## buetschliite (K2CaC2O6), biaxially strained by +1.5% in the (0001) plane
DFT-LDA results
electron effective mass m*: 1.24 m₀

## MgFeO3 (space group R-3)
LDA+U results
net magnetic moment μ: 0.8 μ_B/atom

## InGa3Al2As6 (space group P3m1)
GGA-PBEsol results
average volume per atom: 24 Å^3/atom

## HfSnC2O8 (space group No. 119), pressure: 1.5 GPa
vdW-DF-cx results
average volume per atom: 9 Å^3/atom